Within r2SCANh, hcp holmium (space group P6<sub>3</sub>/mmc, No. 194) (remark: 4f moments left out) is found to have a spin moment of Ho of 0.40 μB. Measurements on it find an ordered moment of 9.7 μB (for Ho, approximate, conical structure, neutron diffraction).